LDA gives ordered In0.5Al0.5Sb0.25As0.5P0.25 (Pmm2) (periodic 1/1 multilayer) (remark: doubtful: the gap is so narrow that the bands may be inverted) a me* of 0.03 m0.